{"formula": "reaction 2 MoOF4(g) + 3/2 CH3OH(g) → Mo(s) + MoO2F2(g) + 3/2 CO(g) + 6 HF(g)", "xc": "optB88-vdW//rev-vdW-DF2", "remark": "this method missed its lab check, putting depositions too far uphill", "electronic energy change of the reaction, ΔE [eV]": 4.74, "reaction free energy at 200 °C with each gas at 1 bar [eV]": 1.13, "reaction free energy at 300 °C with each gas at 1 bar [eV]": 0.45, "reaction free energy at 400 °C with each gas at 1 bar [eV]": -0.24}
{"formula": "reaction W(C6H6)2(g) + 5 SiH2I2(g) → WSi2(s) + 3 SiI2(g) + 6 C2H2(g) + 3 H2(g) + 4 HI(g)", "xc": "rev-vdW-DF2", "remark": "this method missed its lab check, putting depositions too far uphill", "electronic energy change of the reaction, ΔE [eV]": 16.84, "reaction free energy at 200 °C with each gas at 1 bar [eV]": 8.71, "reaction free energy at 300 °C with each gas at 1 bar [eV]": 7.21, "reaction free energy at 400 °C with each gas at 1 bar [eV]": 5.69}
{"formula": "reaction Ti(CH3CH(CH3)O)4(g) + 3 SiH3Cl(g) → TiSi2(s) + SiHCl3(g) + 4 CH3C(CH3)O(g) + 6 H2(g)", "xc": "RPBE//rev-vdW-DF2", "remark": "this method missed its lab check, putting depositions too far uphill", "electronic energy change of the reaction, ΔE [eV]": 4.30, "reaction free energy at 200 °C with each gas at 1 bar [eV]": -1.08, "reaction free energy at 300 °C with each gas at 1 bar [eV]": -2.03, "reaction free energy at 400 °C with each gas at 1 bar [eV]": -2.98}
{"formula": "net deposition reaction RuCl2(CO)3 (g) + 8 Al(CH3)3 (g) -> RuAl6 (s) + 2 AlCl (g) + 3 CO (g) + 24 CH3 (g)", "xc": "r²SCAN+rVV10//rev-vdW-DF2", "remark": "this method missed its lab check, putting depositions too far uphill", "electronic energy change of the reaction, ΔE [eV]": 40.45, "reaction free energy at 200 °C with each gas at 1 bar [eV]": 25.52, "reaction free energy at 300 °C with each gas at 1 bar [eV]": 22.88, "reaction free energy at 400 °C with each gas at 1 bar [eV]": 20.27}
{"formula": "reaction Ta((CH3)3CN)(N(CH3)2)3(g) + 3 SiH2Cl2(g) → TaSi2(s) + CH3C(CH2)CH3(g) + 2 CH3NCH2(g) + SiCl2(g) + 2 HCN(g) + 9/2 H2(g) + 4 HCl(g)", "xc": "optB88-vdW//rev-vdW-DF2", "remark": "this method missed its lab check, putting depositions too far uphill", "electronic energy change of the reaction, ΔE [eV]": 11.49, "reaction free energy at 200 °C with each gas at 1 bar [eV]": 3.33, "reaction free energy at 300 °C with each gas at 1 bar [eV]": 1.89, "reaction free energy at 400 °C with each gas at 1 bar [eV]": 0.43}
{"formula": "reaction 29/4 NiSi2(s) + NiCp(NO)(g) → 1/4 Si3N4(s) + 33/4 NiSi(s) + 1/2 SiO2(s) + 5 SiC(s) + 5/2 H2(g)", "xc": "r²SCAN+rVV10//rev-vdW-DF2", "remark": "this method missed its lab check, putting depositions too far uphill", "electronic energy change of the reaction, ΔE [eV]": -11.42, "reaction free energy at 200 °C with each gas at 1 bar [eV]": -11.98, "reaction free energy at 300 °C with each gas at 1 bar [eV]": -11.99, "reaction free energy at 400 °C with each gas at 1 bar [eV]": -12.01}
{"formula": "the reaction Ir(acac)3(g) + 24 H2O(g) → Ir(s) + 15 CO2(g) + 69/2 H2(g)", "case": "acac: acetylacetonate", "xc": "r²SCAN+rVV10//rev-vdW-DF2", "remark": "this method missed its lab check, putting depositions too far uphill", "electronic energy change of the reaction, ΔE [eV]": 15.55, "reaction free energy at 200 °C with each gas at 1 bar [eV]": -3.97, "reaction free energy at 300 °C with each gas at 1 bar [eV]": -6.71, "reaction free energy at 400 °C with each gas at 1 bar [eV]": -9.55}
{"formula": "reaction 1/2 [RhCl(CO)2]2(g) + 2 AlI3(g) → RhAl(s) + AlClI2(g) + 2 CO(g) + 2 I2(g)", "xc": "r²SCAN+rVV10//rev-vdW-DF2", "remark": "this method missed its lab check, putting depositions too far uphill", "electronic energy change of the reaction, ΔE [eV]": 2.39, "reaction free energy at 200 °C with each gas at 1 bar [eV]": 0.72, "reaction free energy at 300 °C with each gas at 1 bar [eV]": 0.41, "reaction free energy at 400 °C with each gas at 1 bar [eV]": 0.10}
{"formula": "reaction MoCl4(g) + 6 SiH2Cl2(g) → MoSi2(s) + 4 SiCl4(g) + 6 H2(g), per MoCl4 consumed", "xc": "RPBE//rev-vdW-DF2", "remark": "this method missed its lab check, putting depositions too far uphill", "electronic energy change of the reaction, ΔE [eV]": -3.16, "reaction free energy at 200 °C with each gas at 1 bar [eV]": -4.00, "reaction free energy at 300 °C with each gas at 1 bar [eV]": -4.13, "reaction free energy at 400 °C with each gas at 1 bar [eV]": -4.27}
{"formula": "reaction IrCp(CO)2(g) + 3/2 Al(CH3)2Cl(g) → IrAl(s) + 1/2 AlCl3(g) + CpH(g) + 3/2 C2H2(g) + 2 CO(g) + 5/2 H2(g)", "xc": "r²SCAN+rVV10//rev-vdW-DF2", "remark": "this method missed its lab check, putting depositions too far uphill", "electronic energy change of the reaction, ΔE [eV]": 4.71, "reaction free energy at 200 °C with each gas at 1 bar [eV]": 1.24, "reaction free energy at 300 °C with each gas at 1 bar [eV]": 0.65, "reaction free energy at 400 °C with each gas at 1 bar [eV]": 0.06}
{"formula": "reaction RhCp(CO)2(g) + 12 H2O(g) → Rh(s) + 7 CO2(g) + 29/2 H2(g)", "xc": "RPBE//rev-vdW-DF2", "remark": "this method missed its lab check, putting depositions too far uphill", "electronic energy change of the reaction, ΔE [eV]": 3.54, "reaction free energy at 200 °C with each gas at 1 bar [eV]": -2.98, "reaction free energy at 300 °C with each gas at 1 bar [eV]": -3.82, "reaction free energy at 400 °C with each gas at 1 bar [eV]": -4.70}
{"formula": "reaction Ni(acac)2(g) + 4 SiH3Cl(g) → NiSi2(s) + 2 SiCl2(g) + 3 C2H2(g) + 4 CO(g) + 10 H2(g)", "case": "acac: acetylacetonate", "xc": "optB88-vdW//rev-vdW-DF2", "remark": "this method missed its lab check, putting depositions too far uphill", "electronic energy change of the reaction, ΔE [eV]": 14.56, "reaction free energy at 200 °C with each gas at 1 bar [eV]": 3.65, "reaction free energy at 300 °C with each gas at 1 bar [eV]": 1.73, "reaction free energy at 400 °C with each gas at 1 bar [eV]": -0.21}
{"formula": "the reaction Ti(C6H6)2(g) + 3 Al(C2H5)3(g) → Al3Ti(s) + 2 C6H6(g) + 9 C2H4(g) + 9/2 H2(g)", "xc": "r²SCAN+rVV10//rev-vdW-DF2", "remark": "this method missed its lab check, putting depositions too far uphill", "electronic energy change of the reaction, ΔE [eV]": 7.36, "reaction free energy at 200 °C with each gas at 1 bar [eV]": -0.84, "reaction free energy at 300 °C with each gas at 1 bar [eV]": -2.29, "reaction free energy at 400 °C with each gas at 1 bar [eV]": -3.73}
{"formula": "reaction Pt(CH3)3Cp(g) + 5/2 SiH2Cl2(g) → PtSi(s) + CpH(g) + 3/2 SiCl2(g) + 3/2 C2H4(g) + 5/2 H2(g) + 2 HCl(g)", "xc": "optB88-vdW//rev-vdW-DF2", "remark": "this method missed its lab check, putting depositions too far uphill", "electronic energy change of the reaction, ΔE [eV]": 2.52, "reaction free energy at 200 °C with each gas at 1 bar [eV]": -0.98, "reaction free energy at 300 °C with each gas at 1 bar [eV]": -1.61, "reaction free energy at 400 °C with each gas at 1 bar [eV]": -2.25}
{"formula": "reaction 3 Mo(PF3)6(g) + SiCl4(g) + 2 H2(g) → Mo3Si(s) + 18 PF3(g) + 4 HCl(g)", "xc": "optB88-vdW//rev-vdW-DF2", "remark": "this method missed its lab check, putting depositions too far uphill", "electronic energy change of the reaction, ΔE [eV]": 11.53, "reaction free energy at 200 °C with each gas at 1 bar [eV]": -2.43, "reaction free energy at 300 °C with each gas at 1 bar [eV]": -5.08, "reaction free energy at 400 °C with each gas at 1 bar [eV]": -7.66}
{"formula": "the reaction 3 Rh(Me-amd)(CO)2(g) + 4 SiH4(g) → Rh3Si4(s) + 3 CH3NCCH2(g) + 3 HCN(g) + 6 CO(g) + 25/2 H2(g)", "case": "Me-amd: N,N'-dimethylacetamidinate", "xc": "rev-vdW-DF2", "remark": "this method missed its lab check, putting depositions too far uphill", "electronic energy change of the reaction, ΔE [eV]": 8.34, "reaction free energy at 200 °C with each gas at 1 bar [eV]": -4.57, "reaction free energy at 300 °C with each gas at 1 bar [eV]": -6.85, "reaction free energy at 400 °C with each gas at 1 bar [eV]": -9.15}
{"formula": "reaction 1/2 CoSi(s) + SiH2Cl2(g) → 1/2 CoSi2(s) + 1/2 SiCl4(g) + H2(g)", "xc": "r²SCAN+rVV10//rev-vdW-DF2", "remark": "not checked against measurements", "electronic energy change of the reaction, ΔE [eV]": -0.21, "reaction free energy at 200 °C with each gas at 1 bar [eV]": -0.40, "reaction free energy at 300 °C with each gas at 1 bar [eV]": -0.43, "reaction free energy at 400 °C with each gas at 1 bar [eV]": -0.46}
{"formula": "reaction 14 Mo(s) + Mo(CO)6(g) → 6 Mo2C(s) + 3 MoO2(s)", "xc": "optB88-vdW//rev-vdW-DF2", "remark": "this method missed its lab check, putting depositions too far uphill", "electronic energy change of the reaction, ΔE [eV]": -13.02, "reaction free energy at 200 °C with each gas at 1 bar [eV]": -11.33, "reaction free energy at 300 °C with each gas at 1 bar [eV]": -10.93, "reaction free energy at 400 °C with each gas at 1 bar [eV]": -10.54}
{"formula": "the reaction Ru(CH2CHCHCH2)(CO)3(g) + 4/3 HCHO(g) → Ru(s) + 2 C2H2(g) + 13/3 CO(g) + 7/3 H2(g)", "xc": "RPBE//rev-vdW-DF2", "remark": "this method missed its lab check, putting depositions too far uphill", "electronic energy change of the reaction, ΔE [eV]": 6.91, "reaction free energy at 200 °C with each gas at 1 bar [eV]": 1.86, "reaction free energy at 300 °C with each gas at 1 bar [eV]": 0.97, "reaction free energy at 400 °C with each gas at 1 bar [eV]": 0.07}
{"formula": "the reaction 2 Ru(chd)(CO)3(g) + 3/2 Si2H6(g) → Ru2Si3(s) + 2 C6H6(g) + 6 CO(g) + 13/2 H2(g)", "case": "chd: 1,3-cyclohexadiene", "xc": "r²SCAN+rVV10//rev-vdW-DF2", "remark": "this method missed its lab check, putting depositions too far uphill", "electronic energy change of the reaction, ΔE [eV]": 1.92, "reaction free energy at 200 °C with each gas at 1 bar [eV]": -5.63, "reaction free energy at 300 °C with each gas at 1 bar [eV]": -7.00, "reaction free energy at 400 °C with each gas at 1 bar [eV]": -8.37}
{"formula": "reaction Ta((CH3)3CN)(N(CH3)2)3(g) → Ta(s) + CH3C(CH2)CH3(g) + 3 CH3NCH2(g) + 2 H2(g) + 1/2 N2(g)", "xc": "r²SCAN+rVV10//rev-vdW-DF2", "remark": "this method missed its lab check, putting depositions too far uphill", "electronic energy change of the reaction, ΔE [eV]": 6.29, "reaction free energy at 200 °C with each gas at 1 bar [eV]": 1.64, "reaction free energy at 300 °C with each gas at 1 bar [eV]": 0.82, "reaction free energy at 400 °C with each gas at 1 bar [eV]": 0.00}
{"formula": "reaction NbCl5(g) + 13/8 Si2H6(g) → NbSi2(s) + 5/4 SiCl4(g) + 39/8 H2(g), per NbCl5 consumed", "xc": "RPBE//rev-vdW-DF2", "remark": "this method missed its lab check, putting depositions too far uphill", "electronic energy change of the reaction, ΔE [eV]": -1.94, "reaction free energy at 200 °C with each gas at 1 bar [eV]": -3.59, "reaction free energy at 300 °C with each gas at 1 bar [eV]": -3.90, "reaction free energy at 400 °C with each gas at 1 bar [eV]": -4.21}
{"formula": "the reaction Co(acac)2(g) + H2(g) → Co(s) + 2 CH3CCH(g) + C2H4(g) + 2 CO(g) + 2 H2O(g)", "case": "acac: acetylacetonate", "xc": "rev-vdW-DF2", "remark": "this method missed its lab check, putting depositions too far uphill", "electronic energy change of the reaction, ΔE [eV]": 6.14, "reaction free energy at 200 °C with each gas at 1 bar [eV]": 1.76, "reaction free energy at 300 °C with each gas at 1 bar [eV]": 0.91, "reaction free energy at 400 °C with each gas at 1 bar [eV]": 0.08}
{"formula": "reaction 10 TaN(s) + N2H4(g) → 2 Ta5N6(s) + 2 H2(g)", "xc": "rev-vdW-DF2", "remark": "not checked against measurements", "electronic energy change of the reaction, ΔE [eV]": -1.92, "reaction free energy at 200 °C with each gas at 1 bar [eV]": -3.01, "reaction free energy at 300 °C with each gas at 1 bar [eV]": -3.12, "reaction free energy at 400 °C with each gas at 1 bar [eV]": -3.24}